Simulation summary

Q: What does RPBE give for calcium solute at the Σ9 (114)[1-10] coincidence-site-lattice symmetric tilt boundary in bcc molybdenum (Γ = 1/0.84 atoms/nm²) (remark: the same calculation in r2SCAN missed its lab check)?
A: The solute segregation energy to the lowest-energy site from a substitutional site in bulk Mo (negative if bound) is -2.42 eV.